Compound  Symmetry  Case  Method  Remark  WF [eV]
VCo3  Pm-3m  (111) surface, 4.0 Å film  PBEsol+SOC  doubtful  5.18
Hf-Pd-Cu compound HfPd$_{2}$Cu  No. 139  (100)-oriented surface, 7.9 Å film  HISS+SOC  -  4.15
(010)-oriented Ag$_{2}$AsSe$_{3}$ surface  No. 44  18.0 Å film  SG4  doubtful  5.10
nickel arsenide Ni$_{5}$As  No. 12  (110)-oriented surface, 8.1 Å film  r2SCAN  -  4.95
Zr-Cu compound Zr$_{4}$Cu$_{3}$  No. 139  (100)-oriented surface, 8.0 Å film  PBEsol  -  3.54
cesium thallium manganese chloride Cs$_{2}$TlMnCl$_{6}$  -  (110)-oriented film, about 8 Å thick (on the ordered crystal's own axes), with Br for the outermost Cl  LDA  -  5.29
Ta2NbP  -  (010) film, about 14 Å thick (on the ordered crystal's own axes), with Mo for the outermost Nb  HSE03  -  4.69
strontium platinum copper silicide SrPt$_{2}$CuSi$_{2}$  No. 164  (10$\bar{1}$0)-oriented surface, 10.8 Å film  r2SCAN+SOC  -  4.52
Fe-Rh-Zn compound Fe$_{4}$Rh$_{5}$Zn  No. 123  (110)-oriented surface, 8.4 Å film  HSE06  -  4.61
Ca-La-Ni compound CaLa$_{2}$Ni$_{2}$  No. 65  (100)-oriented surface, 4.1 Å film  r2SCAN+rVV10  -  2.23
Ni-Ag-Al compound Ni$_{2}$AgAl$_{3}$  No. 123  (110)-oriented surface, 4.1 Å film  r2SCAN+rVV10  -  4.64
(11$\bar{2}$0)-oriented HfTa$_{3}$C$_{2}$As$_{2}$ surface  No. 156  6.6 Å film  HSE06  -  4.16
Cr2Rh3Pt4  C2/m  (100) surface, 8.1 Å film  PBEsol  not the ground state  4.60
CoTeI  Pmmn  sheet, 1 layer  LDA  -  5.22
titanium selenide Ti$_{5}$Se$_{4}$  No. 87  (101)-oriented surface, 9.7 Å film  r2SCAN+D3(BJ)-ATM  -  3.48
iron zirconium silicide Fe$_{2}$ZrSi$_{2}$  No. 139  (100)-oriented surface, 7.6 Å film  PBEsol  -  4.68
lanthanum aluminum selenide La$_{2}$Al$_{2}$Se  -  (11$\bar{2}$0)-oriented film, about 9 Å thick (on the ordered crystal's own axes), with Y for the outermost La  r2SCAN  -  3.85
scandium nickel antimonide ScNi$_{2}$Sb  No. 194  (10$\bar{1}$0)-oriented surface, 7.2 Å film  LDA  -  3.87
Ca-Pd-In compound CaPd$_{4}$In$_{2}$  No. 136  (100)-oriented surface, 11.7 Å film  HSE06  -  3.47
HgGaTeI  -  neutral mercury on the iodine site (Hg$_{\mathrm{I}}$) in a sheet, 36-atom cell  PBEsol  doubtful  3.96
Cr-Mn-Al compound CrMnAl$_{2}$  No. 99  (110)-oriented surface, 4.1 Å film  vdW-DF2  doubtful  4.69
Fe-Ir-Ni compound FeIr$_{2}$Ni$_{8}$  No. 12  (001)-oriented surface, 10.9 Å film  HISS  doubtful: the run may have ended in a false, metastable or unconverged electronic or spin state  4.37
Mn-Fe-Ga compound MnFe$_{2}$Ga  No. 71  (010)-oriented surface, 8.0 Å film  HSE06  doubtful  4.36
gold chromium telluride AuCrTe$_{2}$  No. 166  (11$\bar{2}$0)-oriented surface, 3.9 Å film  r2SCAN  -  5.32